We ran r2SCAN+rVV10 on an SnS-type monolayer of Ge2SSe (Ge and S above, Ge and Se below) (in a form with the cell's two metals shifted opposite ways, on the polar form's lattice) (remark: not checked against measurements; the gap closes away from the polar form, so it's sensitive to the k-mesh) and found that its E_tot w.r.t. the polar form is 238.08 meV per 4-atom cell.

When a SnS-type SiGeSeTe monolayer in which Si and Te sit on the upper side and Ge and Se on the lower side (in a form that is relaxed from a start with the two planes slid opposite ways, and the metals close together between the chalcogens, on the polar form's lattice) is calculated with GGA-PBEsol (remark: not checked against measurements; the gap closes, so it's sensitive to the k-mesh), the E_tot w.r.t. the polar form is -184.71 meV per 4-atom cell.

We ran r²SCAN on a monolayer of SnS-type PbSnS2 whose upper sublayer holds Sn and S and whose lower sublayer holds Pb and S (with no polar displacement, on the polar form's lattice) (remark: not checked against measurements) and found that its E_tot w.r.t. the polar form is 59.90 meV per 4-atom cell.

We ran r2SCAN+rVV10 on an SnS-type monolayer of PbGeS2 (Ge and S above, Pb and S below) (second-lowest form kept from a search in a 2×2 cell, on the polar form's lattice, space group Cmm2) (remark: not checked against measurements; only roughly relaxed, and may have returned to the polar or another known form) and found that its E_tot w.r.t. the polar form is 2.00 meV per 4-atom cell, its magnitude of the electrostatic potential step across it is 1.46 V and its distance between the top and bottom atomic planes is 2.68 Å.